First-principles data

DD-r2SCAN gives a Rh interstitial in alpha-Al2O3 (net spin 0 μB at charge -1 and 1 μB at charge -2) (remark: the same atoms are lower as another defect; from an extrapolated curve; such values missed their lab check) a relaxation energy (charge -2, from the geometry of charge -1) of 1.77 eV and a Huang Rhys factor (charge -2, from the geometry of charge -1) of 55.

r2SCAN predicts that interstitial Ir in beta-Si3N4 (P63/m) (net spin 1 μB at charge +2 and 2 μB at charge +1) (remark: such values missed their lab check) has a relaxation energy (charge +2, from the geometry of charge +1) of 1.02 eV, a Huang Rhys factor (charge +2, from the geometry of charge +1) of 18, an effective phonon energy (charge +2, along the +2/+1 configuration coordinate) of 50 meV, a relaxation energy (charge +1, from the geometry of charge +2) of 1.05 eV, a Huang Rhys factor (charge +1, from the geometry of charge +2) of 22 and an effective phonon energy (charge +1, along the +2/+1 configuration coordinate) of 42 meV.

DD-r2SCAN predicts that a Mo interstitial in diamond cubic Si (net spin 1 μB at charge +1 and 0 μB at charge 0) (remark: such values missed their lab check) has a relaxation energy (charge +1, from the geometry of charge 0) of 0.08 eV, a Huang Rhys factor (charge +1, from the geometry of charge 0) of 3.1, an effective phonon energy (charge +1, along the +1/0 configuration coordinate) of 25 meV, a relaxation energy (charge 0, from the geometry of charge +1) of 0.08 eV, a Huang Rhys factor (charge 0, from the geometry of charge +1) of 2.9 and an effective phonon energy (charge 0, along the +1/0 configuration coordinate) of 27 meV.

r2SCAN predicts that a Re substitutional on Hf in baddeleyite-type HfO2 (net spin 1 μB at charge -4 and 0 μB at charge -5) (remark: an unsure charge correction; such values missed their lab check) has a relaxation energy (charge -4, from the geometry of charge -5) of 0.75 eV, a Huang Rhys factor (charge -4, from the geometry of charge -5) of 20, an effective phonon energy (charge -4, along the -4/-5 configuration coordinate) of 28 meV, a relaxation energy (charge -5, from the geometry of charge -4) of 0.69 eV, a Huang Rhys factor (charge -5, from the geometry of charge -4) of 18 and an effective phonon energy (charge -5, along the -4/-5 configuration coordinate) of 27 meV.

HISS gives the Sn-Mg pair (Sn_Si–Mg_Si) in alpha-quartz SiO2 (P3_221, #154) (net spin 0 μB at charge 0 and 1 μB at charge -1) (remark: it has rearranged away from the named sites; a lower electronic state was found; such values missed their lab check) a relaxation energy (charge 0, from the geometry of charge -1) of 4.57 eV and a relaxation energy (charge -1, from the geometry of charge 0) of 4.24 eV.

r2SCAN predicts that a S substitutional on Si in 4H-SiC (on the quasi-cubic site of Si, net spin 0 μB at charge 0 and 1 μB at charge -1, in a metastable form at charge 0) (remark: such values missed their lab check) has a relaxation energy (charge 0, from the geometry of charge -1) of 0.47 eV, a Huang Rhys factor (charge 0, from the geometry of charge -1) of 6.1, an effective phonon energy (charge 0, along the 0/-1 configuration coordinate) of 72 meV, an effective phonon energy (charge -1, along the 0/-1 configuration coordinate) of 64 meV and an emission width at 0 K (hole capture at charge -1) of 0.43 eV.

DD-r2SCAN gives the H-vacancy pair (H_i–V_O) in beta-Ga2O3 (on the O site with 3 Ga neighbours at a mean 1.91 Å, net spin 1 μB at charge +2 and 0 μB at charge +1, in a metastable form at charge +1) (remark: one charge is never the lowest (negative U); the pair isn't bound at some charges; such values missed their lab check) a relaxation energy (charge +2, from the geometry of charge +1) of 1.39 eV, a Huang Rhys factor (charge +2, from the geometry of charge +1) of 46, an effective phonon energy (charge +2, along the +2/+1 configuration coordinate) of 26 meV, a relaxation energy (charge +1, from the geometry of charge +2) of 1.31 eV, a Huang Rhys factor (charge +1, from the geometry of charge +2) of 43 and an effective phonon energy (charge +1, along the +2/+1 configuration coordinate) of 26 meV.

HISS gives an Ir interstitial in wurtzite GaN (P6_3mc, #186) (net spin 0 μB at charge +1 and 1 μB at charge 0) (remark: a lower electronic state was found; such values missed their lab check) a relaxation energy (charge +1, from the geometry of charge 0) of 1.47 eV, a Huang Rhys factor (charge +1, from the geometry of charge 0) of 74, an effective phonon energy (charge +1, along the +1/0 configuration coordinate) of 18 meV, a relaxation energy (charge 0, from the geometry of charge +1) of 0.96 eV, a Huang Rhys factor (charge 0, from the geometry of charge +1) of 45 and an effective phonon energy (charge 0, along the +1/0 configuration coordinate) of 19 meV.

HSE06 gives an Al substitutional on Si in hafnon (HfSiO4) (net spin 2 μB at charge +1 and 1 μB at charge 0) (remark: the same atoms are lower as another defect; from an extrapolated curve; such values missed their lab check) a relaxation energy (charge +1, from the geometry of charge 0) of 0.93 eV and a Huang Rhys factor (charge +1, from the geometry of charge 0) of 26.

r2SCAN gives an Os substitutional on Ga in InGaZnO4 (P2/m, #10) (with its cations ordered, net spin 1 μB at charge +2 and 0 μB at charge +1) (remark: the spin is unsure; such values missed their lab check) a relaxation energy (charge +2, from the geometry of charge +1) of 0.81 eV, a Huang Rhys factor (charge +2, from the geometry of charge +1) of 20, an effective phonon energy (charge +2, along the +2/+1 configuration coordinate) of 33 meV, a relaxation energy (charge +1, from the geometry of charge +2) of 0.78 eV, a Huang Rhys factor (charge +1, from the geometry of charge +2) of 20 and an effective phonon energy (charge +1, along the +2/+1 configuration coordinate) of 33 meV.

HSE06 gives interstitial Zn in zinc-blende SiGe (F-43m) (an ordered alloy, net spin 1 μB at charge +1 and 0 μB at charge 0) (remark: such values missed their lab check) a relaxation energy (charge +1, from the geometry of charge 0) of 0.02 eV, a Huang Rhys factor (charge +1, from the geometry of charge 0) of 0.61, an effective phonon energy (charge +1, along the +1/0 configuration coordinate) of 26 meV, a relaxation energy (charge 0, from the geometry of charge +1) of 0.02 eV, a Huang Rhys factor (charge 0, from the geometry of charge +1) of 0.59 and an effective phonon energy (charge 0, along the +1/0 configuration coordinate) of 25 meV.

HISS gives an Au substitutional on Ga in 3C-GaP (net spin 1 μB at charge -1 and 0 μB at charge -2) (remark: such values missed their lab check) a relaxation energy (charge -1, from the geometry of charge -2) of 0.16 eV, a Huang Rhys factor (charge -1, from the geometry of charge -2) of 9.0, an effective phonon energy (charge -1, along the -1/-2 configuration coordinate) of 16 meV, a relaxation energy (charge -2, from the geometry of charge -1) of 0.16 eV, a Huang Rhys factor (charge -2, from the geometry of charge -1) of 8.9 and an effective phonon energy (charge -2, along the -1/-2 configuration coordinate) of 16 meV.